Calculated properties

Y2CuAu [Fm-3m, #225], fixed Y2CuGa cell by HSE -> wavenumber of the lowest-lying optical phonon at the Brillouin zone centre (negative if imaginary) 54.08 cm-1
CGe2Si5 [I-42m, #121], applied [110]–[001] shear of +0.75% by r²SCAN -> wavenumber of the lowest-lying optical phonon at the Brillouin zone centre (negative if imaginary) 158.0 cm-1
LaLiZn2Al [Imm2, #44] by PET-OMat-S (machine-learned potential) -> wavenumber of the lowest-lying optical phonon at the Brillouin zone centre (negative if imaginary) 52.13 cm-1
La2Rh2Ag [P2/m], +1.2% biaxial strain in the (001) plane by r²SCAN -> wavenumber of the lowest-lying optical phonon at the Brillouin zone centre (negative if imaginary) 40.97 cm-1
NbRu3 [Pm-3m, #221], fixed NbNi3 cell by r²SCAN -> wavenumber of the lowest-lying optical phonon at the Brillouin zone centre (negative if imaginary) 216.4 cm-1
W2C [I4/mcm] by HSE -> wavenumber of the lowest-lying optical phonon at the Brillouin zone centre (negative if imaginary) 106.8 cm-1
CsHTe3 [P21, #4] by r²SCAN -> wavenumber of the lowest-lying optical phonon at the Brillouin zone centre (negative if imaginary) 18.52 cm-1, average high-frequency dielectric constant 5.924, mean long-wavelength refractive index 2.434
Hf2AgNi [Amm2, #38] by GGA-PBEsol -> wavenumber of the lowest-lying optical phonon at the Brillouin zone centre (negative if imaginary) 81.29 cm-1
Zn5Ge [C2/m], on the lattice of Pd5Ge by GGA-PBEsol -> wavenumber of the lowest-lying optical phonon at the Brillouin zone centre (negative if imaginary) -65.78 cm-1
Ca3Al2As4 [C2/c, #15] by r²SCAN -> wavenumber of the lowest-lying optical phonon at the Brillouin zone centre (negative if imaginary) 72.39 cm-1
MnCo2Pd [P4mm, #99], at a pressure of 3 GPa by GGA-PBEsol -> wavenumber of the lowest-lying optical phonon at the Brillouin zone centre (negative if imaginary) 125.9 cm-1
Rb2TeBr4 [I4/mmm, #139] by HSE -> wavenumber of the lowest-lying optical phonon at the Brillouin zone centre (negative if imaginary) 29.03 cm-1
Sc2H2ClBr3 [P3m1, #156] by PET-MAD-S 1.6+D3(BJ) (machine-learned potential) -> wavenumber of the lowest-lying optical phonon at the Brillouin zone centre (negative if imaginary) 23.65 cm-1
Sr4Ga6O12Te [I-43m, #217] by LC-ωPBE -> wavenumber of the lowest-lying optical phonon at the Brillouin zone centre (negative if imaginary) -28.23 cm-1
Ti4V [I4/m] by r²SCAN -> wavenumber of the lowest-lying optical phonon at the Brillouin zone centre (negative if imaginary) -77.64 cm-1
MgTi3C [Pm-3m] by PET-MAD-S 1.6 (machine-learned potential) -> wavenumber of the lowest-lying optical phonon at the Brillouin zone centre (negative if imaginary) 221.1 cm-1
NaCuC2 [P4/mmm, #123] by r²SCAN -> wavenumber of the lowest-lying optical phonon at the Brillouin zone centre (negative if imaginary) 98.69 cm-1
ordered Mn2Ga0.5Al0.5 [Cmmm, #65], under biaxial strain of -3.6% in the (001) plane by PET-OMat-S (machine-learned potential) -> wavenumber of the lowest-lying optical phonon at the Brillouin zone centre (negative if imaginary) 207.4 cm-1
InAl3P3Bi [P3m1, #156], at a pressure of 4.5 GPa by GGA-PBEsol -> wavenumber of the lowest-lying optical phonon at the Brillouin zone centre (negative if imaginary) 28.25 cm-1
Sc3Pt2Al [Immm, #71], under biaxial strain of -3% in the (001) plane, other dimensions fixed by MACE-MPA-0 (machine-learned potential) -> wavenumber of the lowest-lying optical phonon at the Brillouin zone centre (negative if imaginary) 58.69 cm-1
Mg4CuSi [I422] by PET-OMat-S (machine-learned potential) -> wavenumber of the lowest-lying optical phonon at the Brillouin zone centre (negative if imaginary) 119.5 cm-1
Ti8Mo2NiPt [I4/mmm, #139] by GGA-PBEsol -> wavenumber of the lowest-lying optical phonon at the Brillouin zone centre (negative if imaginary) 49.11 cm-1
CsBi2F7 [Cmmm, #65], at a pressure of 7.5 GPa by GGA-PBEsol -> wavenumber of the lowest-lying optical phonon at the Brillouin zone centre (negative if imaginary) -123.7 cm-1, average high-frequency dielectric constant 3.057, mean long-wavelength refractive index 1.748
NbVAu2 [P4/mmm, #123], under biaxial strain of +1.5% in the (110) plane, other dimensions fixed by GGA-PBEsol -> wavenumber of the lowest-lying optical phonon at the Brillouin zone centre (negative if imaginary) 75.21 cm-1
Ga5Al2PAs6 [R3m] by PET-OMAD-S+D3(BJ) (machine-learned potential) -> wavenumber of the lowest-lying optical phonon at the Brillouin zone centre (negative if imaginary) 32.37 cm-1
Ca2Au3Si [R-3m] by MACE-MPA-0 (machine-learned potential) -> wavenumber of the lowest-lying optical phonon at the Brillouin zone centre (negative if imaginary) 25.74 cm-1
Si4CGe3 [P-4m2, #115] by rev-vdW-DF2 -> wavenumber of the lowest-lying optical phonon at the Brillouin zone centre (negative if imaginary) 71.37 cm-1
CaGe4O9 [C2, #5], under biaxial strain of -1% in the (010) plane by GGA-PBEsol -> wavenumber of the lowest-lying optical phonon at the Brillouin zone centre (negative if imaginary) 96.43 cm-1, average high-frequency dielectric constant 3.583, mean long-wavelength refractive index 1.893
ordered Hf0.25Zr0.75Pt2 [Immm, #71] by GGA-PBEsol -> wavenumber of the lowest-lying optical phonon at the Brillouin zone centre (negative if imaginary) -43.55 cm-1
YGa4AlN6 [P3m1, #156] by GGA-PBEsol -> wavenumber of the lowest-lying optical phonon at the Brillouin zone centre (negative if imaginary) 34.39 cm-1, average high-frequency dielectric constant 6.253, mean long-wavelength refractive index 2.501, birefringence Δn (n_e − n_o) -0.076
TiAu2Ga [P63/mmc, #194] by SevenNet-l3i5 (machine-learned potential) -> wavenumber of the lowest-lying optical phonon at the Brillouin zone centre (negative if imaginary) 31.64 cm-1
Y2Ru2Zn [Immm, #71], applied [010]–[100] shear of +1.2% by r²SCAN -> wavenumber of the lowest-lying optical phonon at the Brillouin zone centre (negative if imaginary) 105.0 cm-1